Computed values

wurtzite AlN in P63mc, Ca on Al's site next to Mg on Al's site, charge +1, spin 3/2, about Cs symmetry, nucleus: Al with 4 N at 1.86 to 1.89 Å, 1.86 Å from the atom with the most spin, mean of 2 alike
functional: HSE06
remark: a state with opposed spins is lower; the ground state is unsure; the isotropic part lacks core polarization
principal ²⁷Al hyperfine value (smallest in size): -8.38 MHz
principal ²⁷Al hyperfine value (middle in size): -9.08 MHz
principal ²⁷Al hyperfine value (largest in size): -9.37 MHz